Calculated properties

According to r2SCAN, ordered In₀.₅Ga₀.₅N (Pna2₁) has a mass density of 6.63 g/cm³, an energy above the lowest-energy combination of other phases of 16 meV atom⁻¹ and a crystal binding energy relative to isolated atoms of 4.06 eV per atom.

According to r2SCAN+rVV10, Ni₃Te₂ (P2₁/m) has a mass density of 8.44 g/cm³, an energy above the lowest-energy combination of other phases of 9 meV atom⁻¹, a crystal binding energy relative to isolated atoms of 4.11 eV per atom and a D(E_F) of 0.77 per eV per atom.

At the r2SCAN level, ZnSnN2 (P3m1) shows a mass density of 7.23 g/cm³, an energy above the lowest-energy combination of other phases of 132 meV atom⁻¹ and a crystal binding energy relative to isolated atoms of 3.53 eV per atom.

According to r2SCAN, Zr2S3 (C2/m) has a mass density of 4.51 g/cm³, an energy above the lowest-energy combination of other phases of -12 meV atom⁻¹, a crystal binding energy relative to isolated atoms of 5.92 eV per atom and a D(E_F) of 0.47 per eV per atom. As measured, Zr2S3 (cubic) has a density of 4.29 g/cm³ (theoretical density).

At the r2SCAN level, Ti2TaTl (Fm-3m) shows a mass density of 10.96 g/cm³, an energy above the lowest-energy combination of other phases of 143 meV atom⁻¹, a crystal binding energy relative to isolated atoms of 4.76 eV per atom and a D(E_F) of 0.85 per eV per atom.

According to r2SCAN+rVV10, MgHg₂Se₂S (Cmc2₁) has a mass density of 6.38 g/cm³, an energy above the lowest-energy combination of other phases of 85 meV atom⁻¹ and a crystal binding energy relative to isolated atoms of 2.61 eV per atom.

According to r2SCAN+D3, ZrVCl₆ (P-31c) has a mass density of 3.01 g/cm³ and an energy above the lowest-energy combination of other phases of -15 meV atom⁻¹.

At the r2SCAN+rVV10 level, ZnInAsSe (R3m) shows a mass density of 5.44 g/cm³, an energy above the lowest-energy combination of other phases of 49 meV atom⁻¹ and a crystal binding energy relative to isolated atoms of 3.06 eV per atom.

According to r2SCAN, NbVB₄ (P6/mmm) has a mass density of 6.09 g/cm³, an energy above the lowest-energy combination of other phases of 15 meV atom⁻¹, a crystal binding energy relative to isolated atoms of 6.73 eV per atom and a D(E_F) of 0.37 per eV per atom.

According to r2SCAN+rVV10, RaTe3O8 (P42/m) has a mass density of 7.19 g/cm³, an energy above the lowest-energy combination of other phases of 45 meV atom⁻¹ and a crystal binding energy relative to isolated atoms of 4.20 eV per atom.

According to r2SCAN, TlTi3Te6 (P-3m1) has a mass density of 6.43 g/cm³, an energy above the lowest-energy combination of other phases of 16 meV atom⁻¹, a crystal binding energy relative to isolated atoms of 3.72 eV per atom and a D(E_F) of 0.51 per eV per atom.

At the r2SCAN+rVV10 level, Zr₄GeTe₅ (C2/m) shows a mass density of 6.52 g/cm³, an energy above the lowest-energy combination of other phases of 30 meV atom⁻¹, a crystal binding energy relative to isolated atoms of 5.07 eV per atom and a D(E_F) of 0.40 per eV per atom.